Simulation summary

| Compound | Space group | Theory | Formation energy from the elements [eV atom⁻¹] |
|---|---|---|---|
| aluminum lead bromide (Al<sub>2</sub>PbBr<sub>6</sub>) | R3, no. 146 | r²SCAN+D3(BJ) | -1.25 |